| formula | case | method | remark | result |
|---|---|---|---|---|
| amorphous mixed oxide of indium, gallium and zinc in the atomic proportions 4:2:3 | 24 Zn atoms, no defects, quench #3 | HSE06 on r²SCAN geometries | such values missed their lab check; a learned potential made the glass | mean size of the quadrupole coupling C_Q of ⁶⁷Zn (over all) 24.5 MHz; mean size of the quadrupole coupling C_Q of ⁶⁷Zn (over the 19 bonded to 4 O) 22.1 MHz; mean size of the quadrupole coupling C_Q of ⁶⁷Zn (over the 3 bonded to 5 O) 22.0 MHz |
| amorphous indium-zinc oxide (1:3 In:Zn) | 54 Zn atoms, no defects, quench #3 | HSE06 on r²SCAN geometries | such values missed their lab check; a learned potential made the glass | mean size of the quadrupole coupling C_Q of ⁶⁷Zn (over all) 21.7 MHz; mean size of the quadrupole coupling C_Q of ⁶⁷Zn (over the 41 bonded to 4 O) 21.9 MHz; mean size of the quadrupole coupling C_Q of ⁶⁷Zn (over the 11 bonded to 5 O) 15.9 MHz |
| amorphous mixed oxide of indium, gallium and zinc in the atomic proportions 1:3:2 | 24 Zn atoms, no defects, quench #7 | r²SCAN with semicore states | such values missed their lab check; a learned potential made the glass | mean size of the quadrupole coupling C_Q of ⁶⁷Zn (over all) 24.4 MHz; mean size of the quadrupole coupling C_Q of ⁶⁷Zn (over the 21 bonded to 4 O) 25.4 MHz; mean size of the quadrupole coupling C_Q of ⁶⁷Zn (over the 3 bonded to 5 O) 17.4 MHz |
| amorphous mixed oxide of indium, gallium and zinc in the atomic proportions 1:3:6 | free of defects | r²SCAN with semicore states | such values missed their lab check; a learned potential made the glass | mean size of the quadrupole coupling C_Q of ⁶⁷Zn (highest of 4 quenched samples) 25.3 MHz; scatter (1σ) of the mean size of the quadrupole coupling C_Q of ⁶⁷Zn (over 4 quenched samples) 1.2 MHz; mean size of the quadrupole coupling C_Q of ⁷¹Ga (mean over 4 quenched samples) 18.1 MHz; mean size of the quadrupole coupling C_Q of ⁷¹Ga (lowest of 4 quenched samples) 15.6 MHz; mean size of the quadrupole coupling C_Q of ⁷¹Ga (highest of 4 quenched samples) 20.7 MHz; scatter (1σ) of the mean size of the quadrupole coupling C_Q of ⁷¹Ga (over 4 quenched samples) 2.4 MHz |
| InGaZnO<sub>4</sub> (amorphous) | 24 Zn atoms, no defects, quench #1 | HSE06 on r²SCAN geometries | such values missed their lab check; a learned potential made the glass | mean size of the quadrupole coupling C_Q of ⁶⁷Zn (over all) 23.0 MHz; mean size of the quadrupole coupling C_Q of ⁶⁷Zn (over the 17 bonded to 4 O) 22.6 MHz; mean size of the quadrupole coupling C_Q of ⁶⁷Zn (over the 6 bonded to 5 O) 19.3 MHz |
| amorphous In-Ga-Zn oxide (In:Ga:Zn = 5:1:6) | defect-free | LAK on r²SCAN geometries | such values missed their lab check; a learned potential made the glass | mean size of the quadrupole coupling C_Q of ⁶⁷Zn (highest of 4 quenched samples) 21.0 MHz; scatter (1σ) of the mean size of the quadrupole coupling C_Q of ⁶⁷Zn (over 4 quenched samples) 0.2 MHz; mean size of the quadrupole coupling C_Q of ⁷¹Ga (mean over 4 quenched samples) 17.7 MHz; mean size of the quadrupole coupling C_Q of ⁷¹Ga (lowest of 4 quenched samples) 16.0 MHz; mean size of the quadrupole coupling C_Q of ⁷¹Ga (highest of 4 quenched samples) 18.6 MHz; scatter (1σ) of the mean size of the quadrupole coupling C_Q of ⁷¹Ga (over 4 quenched samples) 1.2 MHz |
| amorphous mixed oxide of indium, gallium and zinc in the atomic proportions 5:1:3 | 24 Zn atoms, no defects, quench #4 | r²SCAN with semicore states | such values missed their lab check; a learned potential made the glass | mean size of the quadrupole coupling C_Q of ⁶⁷Zn (over all) 22.6 MHz; mean size of the quadrupole coupling C_Q of ⁶⁷Zn (over the 21 bonded to 4 O) 22.4 MHz; mean size of the quadrupole coupling C_Q of ⁶⁷Zn (over the 3 bonded to 5 O) 23.9 MHz |
| amorphous indium-zinc oxide (1:1 In:Zn) | 36 Zn atoms, no defects, quench #4 | HSE06 on r²SCAN geometries | such values missed their lab check; a learned potential made the glass | mean size of the quadrupole coupling C_Q of ⁶⁷Zn (over all) 22.1 MHz; mean size of the quadrupole coupling C_Q of ⁶⁷Zn (over the 32 bonded to 4 O) 22.3 MHz; mean size of the quadrupole coupling C_Q of ⁶⁷Zn (over the 4 bonded to 5 O) 20.7 MHz |
| amorphous mixed oxide of indium, gallium and zinc in the atomic proportions 2:1:1 | 18 Zn atoms, no defects, quench #3 | r²SCAN with semicore states | such values missed their lab check; a learned potential made the glass | mean size of the quadrupole coupling C_Q of ⁶⁷Zn (over all) 23.3 MHz; mean size of the quadrupole coupling C_Q of ⁶⁷Zn (over the 15 bonded to 4 O) 21.3 MHz |
| amorphous gallium-zinc oxide (1:1 Ga:Zn) | 36 Zn atoms, no defects, quench #1 | r²SCAN with semicore states | such values missed their lab check; a learned potential made the glass | mean size of the quadrupole coupling C_Q of ⁶⁷Zn (over all) 20.7 MHz; mean size of the quadrupole coupling C_Q of ⁶⁷Zn (over the 29 bonded to 4 O) 21.9 MHz; mean size of the quadrupole coupling C_Q of ⁶⁷Zn (over the 7 bonded to 5 O) 15.9 MHz |
| amorphous indium-zinc oxide (5:1 In:Zn) | 12 Zn atoms, no defects, quench #1 | LAK on r²SCAN geometries | such values missed their lab check; a learned potential made the glass | mean size of the quadrupole coupling C_Q of ⁶⁷Zn (over all) 22.0 MHz; mean size of the quadrupole coupling C_Q of ⁶⁷Zn (over the 8 bonded to 4 O) 22.4 MHz; mean size of the quadrupole coupling C_Q of ⁶⁷Zn (over the 4 bonded to 5 O) 21.2 MHz |
| amorphous In-Ga-Zn oxide (In:Ga:Zn = 1:2:1) | 18 Zn atoms, defect-free, quenched sample 1 | LAK on r²SCAN geometries | such values missed their lab check; a learned potential made the glass | mean size of the quadrupole coupling C_Q of ⁶⁷Zn (over all) 25.5 MHz; mean size of the quadrupole coupling C_Q of ⁶⁷Zn (over the 12 bonded to 4 O) 26.3 MHz; mean size of the quadrupole coupling C_Q of ⁶⁷Zn (over the 6 bonded to 5 O) 23.9 MHz |
| amorphous mixed oxide of indium, gallium and zinc in the atomic proportions 2:1:3 | 36 Zn atoms, no defects, quench #1 | HSE06 on r²SCAN geometries | such values missed their lab check; a learned potential made the glass | mean size of the quadrupole coupling C_Q of ⁶⁷Zn (over all) 23.7 MHz; mean size of the quadrupole coupling C_Q of ⁶⁷Zn (over the 30 bonded to 4 O) 22.0 MHz; mean size of the quadrupole coupling C_Q of ⁶⁷Zn (over the 4 bonded to 5 O) 23.1 MHz |
| amorphous In-Ga-Zn oxide (In:Ga:Zn = 1:4:1) | 12 Zn atoms, defect-free, quenched sample 2 | HSE06 on r²SCAN geometries | such values missed their lab check; a learned potential made the glass | mean size of the quadrupole coupling C_Q of ⁶⁷Zn (over all) 18.7 MHz; mean size of the quadrupole coupling C_Q of ⁶⁷Zn (over the 7 bonded to 4 O) 22.1 MHz; mean size of the quadrupole coupling C_Q of ⁶⁷Zn (over the 5 bonded to 5 O) 14.0 MHz |
| amorphous indium-zinc oxide (1:5 In:Zn) | 60 Zn atoms, no defects, quench #2 | r²SCAN | such values missed their lab check; a learned potential made the glass | mean size of the quadrupole coupling C_Q of ⁶⁷Zn (over all) 19.3 MHz; mean size of the quadrupole coupling C_Q of ⁶⁷Zn (over the 47 bonded to 4 O) 19.6 MHz; mean size of the quadrupole coupling C_Q of ⁶⁷Zn (over the 12 bonded to 5 O) 15.6 MHz |
| amorphous In-Zn oxide (In:Zn = 2:1) | 24 Zn atoms, defect-free, quenched sample 2 | r²SCAN | such values missed their lab check; a learned potential made the glass | mean size of the quadrupole coupling C_Q of ⁶⁷Zn (over all) 19.6 MHz; mean size of the quadrupole coupling C_Q of ⁶⁷Zn (over the 21 bonded to 4 O) 21.0 MHz; mean size of the quadrupole coupling C_Q of ⁶⁷Zn (over the 3 bonded to 5 O) 10.1 MHz |
| amorphous In-Ga-Zn oxide (In:Ga:Zn = 1:1:4) | 48 Zn atoms, defect-free, quenched sample 2 | r²SCAN | such values missed their lab check; a learned potential made the glass | mean size of the quadrupole coupling C_Q of ⁶⁷Zn (over all) 20.5 MHz; mean size of the quadrupole coupling C_Q of ⁶⁷Zn (over the 42 bonded to 4 O) 21.1 MHz; mean size of the quadrupole coupling C_Q of ⁶⁷Zn (over the 6 bonded to 5 O) 15.9 MHz |
| amorphous mixed oxide of indium, gallium and zinc in the atomic proportions 1:1:2 | 36 Zn atoms, no defects, quench #5 | LAK on r²SCAN geometries | such values missed their lab check; a learned potential made the glass | mean size of the quadrupole coupling C_Q of ⁶⁷Zn (over all) 22.2 MHz; mean size of the quadrupole coupling C_Q of ⁶⁷Zn (over the 31 bonded to 4 O) 21.8 MHz; mean size of the quadrupole coupling C_Q of ⁶⁷Zn (over the 4 bonded to 5 O) 17.4 MHz |
| amorphous mixed oxide of indium, gallium and zinc in the atomic proportions 2:2:1 | 14 Zn atoms, no defects, quench #4 | r²SCAN | such values missed their lab check; a learned potential made the glass | mean size of the quadrupole coupling C_Q of ⁶⁷Zn (over all) 17.9 MHz; mean size of the quadrupole coupling C_Q of ⁶⁷Zn (over the 8 bonded to 4 O) 18.2 MHz; mean size of the quadrupole coupling C_Q of ⁶⁷Zn (over the 6 bonded to 5 O) 17.5 MHz |
| amorphous mixed oxide of indium, gallium and zinc in the atomic proportions 3:1:2 | 24 Zn atoms, no defects, quench #1 | LAK on r²SCAN geometries | such values missed their lab check; a learned potential made the glass | mean size of the quadrupole coupling C_Q of ⁶⁷Zn (over all) 19.3 MHz; mean size of the quadrupole coupling C_Q of ⁶⁷Zn (over the 21 bonded to 4 O) 19.3 MHz; mean size of the quadrupole coupling C_Q of ⁶⁷Zn (over the 3 bonded to 5 O) 19.1 MHz |
| amorphous mixed oxide of indium, gallium and zinc in the atomic proportions 2:1:2 | 28 Zn atoms, no defects, quench #2 | r²SCAN | such values missed their lab check; a learned potential made the glass | mean size of the quadrupole coupling C_Q of ⁶⁷Zn (over all) 21.5 MHz; mean size of the quadrupole coupling C_Q of ⁶⁷Zn (over the 22 bonded to 4 O) 22.9 MHz; mean size of the quadrupole coupling C_Q of ⁶⁷Zn (over the 6 bonded to 5 O) 16.0 MHz |
| amorphous gallium-zinc oxide (1:5 Ga:Zn) | 60 Zn atoms, no defects, quench #2 | r²SCAN | such values missed their lab check; a learned potential made the glass | mean size of the quadrupole coupling C_Q of ⁶⁷Zn (over all) 22.4 MHz; mean size of the quadrupole coupling C_Q of ⁶⁷Zn (over the 4 bonded to 3 O) 53.5 MHz; mean size of the quadrupole coupling C_Q of ⁶⁷Zn (over the 50 bonded to 4 O) 20.6 MHz; mean size of the quadrupole coupling C_Q of ⁶⁷Zn (over the 6 bonded to 5 O) 16.5 MHz |